DFT results

BaMn2O4 (barium manganese oxide) (Pbcm)
functional: r2SCAN+U, with HSE06's ε∞
highest phonon frequency at Γ with the non-analytical term correction: 752 1/cm

NiSnF6 (nickel tin fluoride) (R-3)
functional: r2SCAN+U
K_0: 30 GPa

Ba4PtO6 (barium platinum oxide) (R-3c)
functional: hybrid DFT (HSE06)
computed minimum vertical gap between the valence and conduction bands: 3.54 eV

Na2CuAs (sodium copper arsenide) (Cmcm)
functional: perturbation theory (r2SCAN)
high-frequency dielectric constant used as input to AMSET: 9.4

BaNiO3 (barium nickel oxide) (Pm-3m)
functional: r2SCAN, for the best-conducting or the mean polarisation
remark: above a zero of ε1 at 3.05 eV that is too damped to count
lowest plasmon excitation energy (polarization-averaged or polarized along the best-conducting direction): 4.80 eV

ScTiSn (I4/mmm)
functional: DFT (r2SCAN)
shear modulus: 40 GPa
Young's modulus of elasticity: 104 GPa

Ag3Ga(PO4)2 (C2/m)
functional: DFT (r2SCAN)
crystal density: 5.86 g cm⁻³
energy relative to competing phases: 14 meV per atom
E_coh per atom: 4.61 eV/atom

alpha-GeS
functional: r2SCAN+rVV10
formation energy per atom: -0.28 eV/atom
lab value: formation enthalpy = -69 kJ/mol, or -0.358 eV/atom (orthorhombic)

ZnIn2SnP4 (I-42m)
functional: hybrid DFT (HSE06)
computed minimum vertical gap between the valence and conduction bands: 1.52 eV
computed E_g (with SOC): 1.48 eV

MgFe3Cr8O16 (magnesium iron chromium oxide) (P-4m2)
functional: r2SCAN+U
crystal density: 4.87 g cm⁻³
energy relative to competing phases: 0 meV per atom

KNiIO6 (P312)
functional: r2SCAN+U
crystal density: 4.12 g cm⁻³
energy relative to competing phases: 13 meV per atom

Pd2InAl intermetallic (P4/mmm)
functional: DFT (PBEsol)
crystal density: 9.43 g cm⁻³
energy relative to competing phases: 8 meV per atom
Fermi-level density of states: 0.32 per eV per atom

LuIrSn intermetallic (P-62m), element: Sn
functional: DFT (r2SCAN)
site-to-site spread in ¹¹⁹Sn isomer shift (δ_max − δ_min): 0.00 mm/s
¹¹⁹Sn quadrupole splitting: 0.56 mm/s

Ca2La2O5 (calcium lanthanum oxide) (Cmce)
functional: hybrid DFT (HSE06)
computed minimum vertical gap between the valence and conduction bands: 4.98 eV
computed E_g (with SOC): 4.95 eV
crystal density: 5.48 g cm⁻³
energy relative to competing phases: 159 meV per atom

Ca3MgH2 (calcium magnesium hydride) (Cmcm)
functional: DFT (r2SCAN)
volume per atom: 24.4 Å^3/atom

Cr3Rh7 intermetallic (C2/m), (310)-oriented surface
functional: DFT (r2SCAN)
work function φ: 4.46 eV